compound & symmetry & method & result \\
\hline
orthorhombic PbGe$_2$S$_2$Se & No. 36 & DFT (PBEsol) & calculated VBM–CBM gap 0.82 eV \\
Lu2BiTe & C2/m & optPBE-vdW & mean density of states in a window of roughly ±0.4 eV centred on E$_F$ 0.449 states/eV per atom \\
ScCu4Cd & F-43m & DFT (PBEsol) & average volume per atom 14.0 Å^3/atom \\
Sb2Al2N3P & P3m1 & rMS-RPBEl & formation energy -0.19 eV/atom \\